Simulation summary

According to DFT (r2SCAN), ZnHg₂Be₂S₅ (I4̄m2) (-1.2% uniaxial strain parallel to [110]) has a lattice constant a of 3.715 Å, a lattice constant c of 28.27 Å, a density of 5.490 g/cm³, a mean distance to the nearest neighbour of 2.281 Å, a shortest distance from Hg to its first shell of neighbours of 2.537 Å and a longest distance from Hg to its first shell of neighbours of 2.539 Å.
At the hybrid DFT (HSE06) level, GaCuO₂ (I4̄2d) (remark: doubtful: it includes the strain energy of another functional's geometry) shows an energy relative to the P63/mmc structure of 134.8 meV/atom.
According to hybrid DFT (HSE06), InCu₂ (Cmcm) (biaxial ε∥ = +0.5%, (001) plane) has a lowest optical phonon at the zone centre (negative if imaginary) of 72.09 cm⁻¹.
According to DFT (r2SCAN), CuPtZr₄ (Cmmm) has a volume of 19.7 Å³ per atom.